Simulation summary

the gas-phase dissociation Ir(acac)(cod) → Ir(acac) + cod, acac: acetylacetonato, cod: 1,5-cyclooctadiene by PBE0-D3(BJ)//ωB97X-D3(BJ) (remark: not checked against measurements) => bond dissociation energy (BDE) at 0 K 5.21 eV